formula	space group	system	functional	remark	result
TiNi2CuAl2	Amm2	(010) facet, 8.5 Å thick film	PBEsol	-	specific surface energy 1.6 J/m²
Nb3Te4	P63/m	substitutional copper on the niobium site, sublattice concentration 1/12	HSE06	-	energy of substitution 1.4 eV
β-MgMoO4	C2/m	substitutional tantalum on the magnesium site (site 2 of 2), sublattice concentration 1/4	DD-r2SCANH	-	computed E_LUMO − E_HOMO 3.126 eV; total magnetic moment per cell 3 μB; maximum atom-resolved spin moment 0.792 μB
La2Rh2Pd	P4/mbm	(100) surface, 3.7 Å film	r2SCAN+SOC	-	workfunction 2.8 eV
IrPtSn4	P4/mmm	(101) facet, 3.7 Å thick film	HSE06	doubtful: it includes the strain energy of another functional's geometry	specific surface energy 0.8 J/m²
Sr2PbZr3F18	Immm	-	PBEsol	-	hole eff. mass (directional harmonic avg.) 1.549 m0; enthalpy of mixing ΔH_mix from the Fm-3m end members SrZrF6 and PbZrF6 0.165 meV atom⁻¹
Pt4SSe4Te3	Cm	neutral S-on-Pt antisite (next to 5 Se and 1 Te), 24-atom cell, from the pure elements	rVV10	doubtful: it relaxed to a cell whose proportions differ from the given one's by over 8%	formation enthalpy 1.6 eV
Na2Tl3Br5	C2/m	(100) facet, 12.7 Å thick film	HSE03	doubtful: it includes the strain energy of another functional's geometry	specific surface energy 0.2 J/m²
CaCoPdGe2	I-4m2	neutral vacant cobalt site, 25-atom host supercell, chemical potentials taken from the elemental phases	PET-OMat-S (machine-learned potential)	-	formation enthalpy 0.7 eV
AsSeCl	P3m1	isolated sheet, 2L	rSCAN	-	computed smallest valence-to-conduction band gap at the same k-point 1.042 eV
Nb2WSi2	P4/mbm	(100) facet, 9.8 Å thick film	rVV10	doubtful: it includes the strain energy of another functional's geometry	specific surface energy 2.4 J/m²
Sr2CuGaO3S	P4/nmm	-	PBEsol	-	heat of formation -2.1 eV/atom